Simulation summary

## P4mm BaTiO$_{3}$(001) slab between two SrO-terminated SrRuO$_{3}$(001) electrodes held at the same potential, 17 cation planes thick, ending in TiO2, cubic perovskite SrRuO3 strained to fit the film, abrupt single-domain model, with Al in place of all the outermost cations at its top interface, polarized toward the top interface, at the interface that the polarization points away from
r2SCAN+rVV10 results
remark: not checked against measurements
areal density of contacts from the film's Ti to the electrode's O: 6.4 per nm²
shortest length of contacts from the film's Ti to the electrode's O: 2.04 Å
mean length of contacts from the film's Ti to the electrode's O: 2.04 Å
areal density of contacts from the film's O to the electrode's Sr: 25.4 per nm²
shortest length of contacts from the film's O to the electrode's Sr: 2.66 Å
mean length of contacts from the film's O to the electrode's Sr: 2.66 Å

## P4mm PbTiO$_{3}$(001) slab between two SrO-terminated SrRuO$_{3}$(001) electrodes held at the same potential, 17 cation planes thick, ending in TiO2, cubic perovskite SrRuO3 strained to fit the film, abrupt single-domain model, with Sn in place of all the outermost cations at its top interface, polarized away from the top interface, at the interface that the polarization points toward
r2SCAN+rVV10 results
remark: not checked against measurements
areal density of contacts from the film's Ti to the electrode's O: 6.6 per nm²
shortest length of contacts from the film's Ti to the electrode's O: 1.81 Å
mean length of contacts from the film's Ti to the electrode's O: 1.81 Å
areal density of contacts from the film's O to the electrode's Sr: 26.6 per nm²
shortest length of contacts from the film's O to the electrode's Sr: 2.95 Å
mean length of contacts from the film's O to the electrode's Sr: 2.95 Å